{"compound": "bond scission N2H4* → NH2NH* + H* on Mo(110) bearing 1.1 coadsorbed toluene per nm²", "system": "A = 1.75 nm²", "method": "harmonic transition-state theory on rev-vdW-DF2", "remark": "this method missed its lab check on clean surfaces' barriers; any barrier to entering the layer is left out", "log10 of the reaction probability per collision from the gas (300 °C, if the layer doesn't block it)": 0.0}
{"compound": "H2(ads) → 2 H(ads) on Ru(0001) covered with 5.9 C2H5 nm⁻²", "system": "A = 1.02 nm²", "method": "harmonic transition-state theory on RPBE//rev-vdW-DF2", "remark": "any barrier to entering the layer is left out; no saddle, as the path falls straight to the products", "log10 of the reaction probability per collision from the gas (300 °C, if the layer doesn't block it)": -2.8}
{"compound": "the reaction Rh(acac)(CO)2* → Rh(CH3C(O)CHC(CH2)O)(CO)2* + H* on Rh(211) precovered with 5.6 CH3 per nm²", "system": "1.78 nm² cell, acac: acetylacetonate", "method": "harmonic transition-state theory on RPBE//rev-vdW-DF2", "remark": "may be too fast, as any rise to the separated fragments isn't counted", "log10 of the reaction probability per collision from the gas (300 °C, if the layer doesn't block it)": -22.0}
{"compound": "elementary step IrCl(CO)3* → Ir(CO)3* + Cl* on the Ir-precovered (19.1 per nm²) Si-terminated IrSi(011) surface, axes b < a < c", "system": "A = 1.57 nm²", "method": "harmonic transition-state theory on RPBE//rev-vdW-DF2", "remark": "may be too fast, as any rise to the separated fragments isn't counted", "log10 of the reaction probability per collision from the gas (300 °C)": 0.0}
{"compound": "HCOOH(ad) → COOH(ad) + H(ad) on EtCp/Ir(111) (EtCp precoverage 1.2 × 10¹⁴ cm⁻²)", "system": "A = 1.61 nm²", "method": "harmonic transition-state theory on RPBE//rev-vdW-DF2", "remark": "any barrier to entering the layer is left out", "log10 of the reaction probability per collision from the gas (300 °C, if the layer doesn't block it)": -12.0}
{"compound": "reaction AlI3* → AlI2* + I* on Al-terminated γ-TiAl(110) precovered with 4.4 N(CH3)2 per nm²", "system": "A = 1.37 nm²", "method": "harmonic transition-state theory on r2SCAN+rVV10//rev-vdW-DF2", "remark": "the same calculation in rev-vdW-DF2 missed its lab check on clean surfaces' barriers; the saddle has no imaginary mode on a rigid slab; the layer rearranges into a higher form than its reference, and a lower one may exist; any barrier to entering the layer is left out; the slab's lower magnetic state isn't used; may be too fast, as any rise to the separated fragments isn't counted", "log10 of the reaction probability per collision from the gas (300 °C, if the layer doesn't block it)": -7.2}
{"compound": "reaction Co(Me-amd)2* → Co(Me-amd)* + Me-amd* on Co/Si-terminated CoSi(100) precovered with 2.6 N(CH3)2 per nm²", "system": "1.56 nm² cell, Me-amd: N,N'-dimethylacetamidinate", "method": "harmonic transition-state theory on RPBE//rev-vdW-DF2", "remark": "a lower path may have been missed; DFT didn't follow the whole path; may be too fast, as any rise to the separated fragments isn't counted", "log10 of the reaction probability per collision from the gas (300 °C, if the layer doesn't block it)": -20.8}
{"compound": "H loss from adsorbed SiHCl3 to give SiCl3* and H* on the Ni/Si termination of NiSi(111) after preadsorption of 2.6 PF3/nm²", "system": "A = 1.16 nm²", "method": "harmonic transition-state theory on RPBE//rev-vdW-DF2", "remark": "may be too fast, as any rise to the separated fragments isn't counted", "log10 of the reaction probability per collision from the gas (300 °C, if the layer doesn't block it)": -19.2}
{"compound": "reaction CO2* → CO* + O* on Ru/Si-terminated CsCl-type RuSi(110) precovered with 6.2 CO per nm²", "system": "A = 0.97 nm²", "method": "harmonic transition-state theory on rev-vdW-DF2", "remark": "this method missed its lab check on clean surfaces' barriers; any barrier to entering the layer is left out", "log10 of the reaction probability per collision from the gas (300 °C, if the layer doesn't block it)": -3.6}
{"compound": "elementary step SiH2Cl2* → SiHCl2* + H* on the Pt-precovered (17.7 per nm²) Si-terminated PtSi(011) surface, axes b < a < c", "system": "A = 1.58 nm²", "method": "harmonic transition-state theory on rev-vdW-DF2", "remark": "this method missed its lab check on clean surfaces' barriers", "log10 of the reaction probability per collision from the gas (300 °C)": 0.0}
{"compound": "Ni(CO)4* → Ni(CO)3* + CO* on NiSi2(111) with Si termination and a CH3 precoverage of 5.2 per nm²", "system": "A = 1.15 nm²", "method": "harmonic transition-state theory on optB88-vdW//rev-vdW-DF2", "remark": "the same calculation in rev-vdW-DF2 missed its lab check on clean surfaces' barriers; any barrier to entering the layer is left out; may be too fast, as any rise to the separated fragments isn't counted", "log10 of the reaction probability per collision from the gas (300 °C, if the layer doesn't block it)": -6.6}
{"compound": "the reaction SiH4* → SiH3* + H* on Si-terminated tetragonal MoSi2(112) precovered with 9.7 F per nm²", "system": "1.24 nm² cell", "method": "harmonic transition-state theory on rev-vdW-DF2", "remark": "this method missed its lab check on clean surfaces' barriers; the barrier may be too high, as the path starts above the reactants' lowest state; the surface itself rearranges; the layer rearranges into a higher form than its reference, and a lower one may exist; may include a further rebuilding of the surface", "log10 of the reaction probability per collision from the gas (300 °C, if the layer doesn't block it)": -9.0}
{"compound": "the reaction AlI3* → AlI2* + I* on Al/Rh-terminated RhAl(110) precovered with 5.9 Cl per nm²", "system": "1.01 nm² cell", "method": "harmonic transition-state theory on r2SCAN+rVV10//rev-vdW-DF2", "remark": "the same calculation in rev-vdW-DF2 missed its lab check on clean surfaces' barriers; the saddle has no imaginary mode on a rigid slab; may be too fast, as any rise to the separated fragments isn't counted", "log10 of the reaction probability per collision from the gas (300 °C, if the layer doesn't block it)": 0.0}